Crystal	Symmetry	Functional	Transport spin polarization (negative if minority spins dominate) [%]	Minimum plasma frequency over all directions [eV]	Largest principal value of the plasma frequency tensor [eV]	Electron mean free path–resistivity product λρ_0 [10⁻¹⁶ Ω m²]	Resistivity–mean free path product along the most favorable axis [10⁻¹⁶ Ω m²]	Resistivity–mean free path product along the least favorable axis [10⁻¹⁶ Ω m²]
ScRh$_{2}$Sn$_{2}$	P4/nmm	r2SCAN	0.00	3.44	4.08	15.2	13.7	19.1
Co$_{2}$ZnSi	Fm-3m	r2SCAN	0.00	4.77	4.77	12.9	12.9	12.9
LaRh$_{6}$AlGe$_{3}$	P-6m2	r2SCAN	0.00	2.84	3.42	22.2	17.9	25.1
CrB-type PrNi	-	r2SCAN	0.00	3.08	5.12	12.5	9.0	22.6
Co$_{3}$Ga$_{2}$	P4/mmm	r2SCAN	35	2.65	4.91	12.8	9.6	40.6
Zr2CuAl5	P4/mmm	r2SCAN	0.00	4.83	5.23	17.1	16.3	17.5
Pt$_{2}$CuAl	P4/mmm	r2SCAN	0.00	3.79	5.18	20.5	15.5	24.5
W$_{2}$CuAl$_{5}$	P4/mmm	r2SCAN	0.00	1.80	2.50	60.2	39.8	81.0
L12 GdAl$_{3}$	-	r2SCAN	0.00	4.96	4.96	17.3	17.3	17.3
Fe$_{2}$CrAl	Fm-3m	r2SCAN	0.00	3.45	3.45	14.4	14.4	14.4
HfFeAl	Amm2	r2SCAN	0.00	1.18	2.33	29.8	19.6	63.5
La2Ni4ZnGe3	P-4m2	r2SCAN	0.00	2.97	4.13	14.9	12.4	25.5
La4PtCu3	Pmm2	r2SCAN	-12	2.83	3.89	16.9	13.0	22.9
CrIr3	Pm-3m	r2SCAN	45	7.48	7.48	6.2	6.2	6.2
Y$_{2}$Ni$_{15}$Cu$_{2}$	R-3m	r2SCAN	53	3.08	3.13	14.8	13.8	15.3
Ca$_{2}$Rh$_{2}$Al	Immm	r2SCAN	0.00	3.52	5.78	14.8	10.8	23.5
Co2TiGa	Fm-3m	r2SCAN	0.00	3.79	3.79	18.1	18.1	18.1
RbCo$_{2}$Al$_{9}$	P6/mmm	r2SCAN	0.00	2.69	4.57	24.1	14.3	36.5
ThCr2Si2-type LaCo$_{2}$Si$_{2}$	-	r2SCAN	0.00	3.21	4.02	15.8	12.4	18.2
Hf$_{2}$NiAl$_{3}$	P6$_{3}$/mmc	r2SCAN	-8	2.56	4.15	16.4	10.0	24.2
YCu$_{4}$Al$_{2}$	I4/mmm	r2SCAN	0.00	4.53	5.02	13.6	13.0	14.8
La$_{2}$Ni$_{9}$Al	Cmmm	r2SCAN	21	2.84	3.12	16.8	16.2	17.9
gamma′-Ni$_{3}$Ga	-	r2SCAN	5	4.35	4.35	11.7	11.7	11.7
HoRh	Pm-3m	r2SCAN	0.00	4.60	4.60	14.9	14.9	14.9